First-principles data

triclinic C₁₅H₁₁Cl₂N₃O₂S (P-1)
functional: r²SCAN+rVV10
volume per atom: 11.4 Å³ per atom

monoclinic RbBaCuCl₄ (P2₁/m)
functional: r²SCAN+rVV10
average net Bader charge per Rb atom: 0.87 e
average net Bader charge per Ba atom: 1.59 e
average net Bader charge per Cu atom: 0.59 e
average net Bader charge per Cl atom: -0.76 e

tetragonal Zr₂NbAu (P4/mmm)
functional: r2SCAN
L* (CIELAB colour): 80
colour parameter a*: 1
b*: 4
chroma C*: 4

orthorhombic Ti₅MnCo₆ (Cmmm)
functional: r2SCAN
remark: metallic, and in good metals electrons carry most of the heat
B/G ratio: 1.72
longitudinal wave velocity: 6.50 km s⁻¹
transverse sound velocity: 3.72 km s⁻¹
mean sound speed: 4.13 km s⁻¹
ΘD: 522 K
minimum lattice thermal conductivity κ_min: 1.4 W/(m K)